Calculated properties

| formula | symmetry | case | method | result |
|---|---|---|---|---|
| InY3S | Cmcm, orthorhombic | P atom occupying a S lattice site, 1 in 6 | HISS | DOS within ~0.4 eV of EF 0.564 states/eV per atom |
| La6PSb5 | C2/m, monoclinic | Y atom occupying a La lattice site (site 2 of 2), 1 in 18 | HSE06 | DOS within ~0.4 eV of EF 0.109 states/eV per atom |
| delafossite CoPtO2 | - | - | LDA | DOS within ~0.4 eV of EF 0.285 states/eV per atom |
| GaPt3Sc4 | R-3m, rhombohedral | neutral Sc-site vacancy (8-fold site), 32-atom cell | PBEsol | DOS within ~0.4 eV of EF 0.649 states/eV per atom |
| Zr2Ti3Al | P-62c | neutral Ti interstitial, 36-atom cell | LDA | DOS within ~0.4 eV of EF 1.164 states/eV per atom |
| Te3As4 | C2/m | neutral As vacancy (site 3 of 4), 42-atom cell | HSE06+D3(BJ) | DOS within ~0.4 eV of EF 0.218 states/eV per atom |
| PdV7 | I4/mmm, tetragonal | Pt atom occupying a Pd lattice site, 1 in 4 | r2SCAN+rVV10 | DOS within ~0.4 eV of EF 0.951 states/eV per atom |
| Co3Ti5 | P4/mmm, tetragonal | Mg atom occupying a Ti lattice site (site 1 of 3), 1 in 20 | PBEsol | DOS within ~0.4 eV of EF 0.951 states/eV per atom; spin polarization around the Fermi energy 1.16 %; maximum local spin moment 0.360 Bohr magnetons |